Calculated properties

gas-phase reaction ReCp(CO)2(OH2) → ReCp(CO)(OH2) + CO by a collision-limit estimate on PBE0-D3(BJ) (remark: not checked against measurements) -> log10 of an upper bound on the high-pressure rate constant in s⁻¹ (200 °C) -12.3, log10 of an upper bound on the high-pressure rate constant in s⁻¹ (300 °C) -6.9, log10 of an upper bound on the high-pressure rate constant in s⁻¹ (400 °C) -3.2
amorphous Si₃N₄, surface groups: 4.3 NH₂/nm² + 4.3 NH/nm², reaction N-[C3H7Cl2Si]* + Hf(NMe2)4 → N-Hf(NMe2)3* + [C3H7Cl2Si]NMe2 (Hf(NMe2)4 = tetrakis(dimethylamido)hafnium) at a full inhibitor layer of trichloro(propyl)silane (bound by Si(nPr)Cl3 + H* → SiC3H7Cl2* + HCl; 2.6 per nm²), 1.16 nm² supercell, gas pressure 10 Pa by transition-state theory on ωB97M-V//r2SCAN+rVV10 (remark: not checked against measurements; from a constrained structure, not a true saddle; its edge-sharing tetrahedra may be unusually reactive; one patch of a glass that a learned potential made; the slab has a lower form; with estimated vibrations) -> log10 of the rate constant of the reaction from the adsorbed state in s⁻¹ (250 °C) -44.7
the gas-phase dissociative ionization e⁻ + SnCl3(NHtBu) → SnCl3 + NHtBu⁺ (rearranged) + 2 e⁻ by B2GP-PLYP-D3(BJ)//ωB97X-D3(BJ) (remark: not checked against measurements) -> thermochemical threshold energy at 0 K 7.84 eV
intralayer Se interstitial in free-standing monolayer InSe by dielectric-dependent range-separated hybrid r2SCAN (remark: a charge is only barely stable) -> most stable charge with Fermi level in mid gap 0.00 e, highest stable charge 2 e, lowest stable charge 0.00 e